formula  symmetry  case  theory  cleavage energy [J/m²]
α-stannous oxide  P4/nmm  two-dimensional structure, N = 3 layers  r²SCAN+D3(BJ)  0.5
Bi3SbS2Te4  Cm  two-dimensional structure, 1-layer slab  SevenNet-0+D3(BJ) (machine-learned potential)  0.4
ordered Sn0.5Ge0.5SSe  Cm  two-dimensional structure, N = 2 layers  PBE+D3(BJ)  0.4
beta-CdH2O2  -  two-dimensional structure, N = 4 layers  rev-vdW-DF2  0.5
Janus PtSSe  P3m1  two-dimensional structure, 1-layer slab  optB88-vdW  0.5
GaIn5Te2Se4  Cm  two-dimensional structure, N = 2 layers  PBE+D3(BJ)  0.3
ordered Mg0.5Cd0.5Cl2  C2/m  two-dimensional structure, 1-layer slab  PBE+D3(BJ)  0.2
BiSbSeTe2  R3m  two-dimensional structure, 1-layer slab  PBE+D3(BJ)  0.4
ordered In0.5Ga0.5S  R3m  two-dimensional structure, N = 4 layers  PBE+D3(BJ)  0.3
1T-PtSe2  P-3m1  sheet, 3 layers  PBE+D3(BJ)  0.7
BN (boron nitride)  Fmm2  two-dimensional structure, N = 2 layers  rev-vdW-DF2  0.4
4H-tin(IV) sulfide  -  two-dimensional structure, 1-layer slab  CHGNet 0.3.0+D3(BJ) (machine-learned potential)  0.4
TiAsCl  P3m1  two-dimensional structure, N = 3 layers  PBE+D3(BJ)  0.4
WSSe  Pm  two-dimensional structure, 1-layer slab  SevenNet-l3i5+D3(BJ) (machine-learned potential)  0.5
TaZrHfSe6  P312  two-dimensional structure, 1-layer slab  PBE+D3(BJ)  0.5
Bi2SSeTe  R3m  two-dimensional structure, N = 3 layers  PBE+D3(BJ)  0.5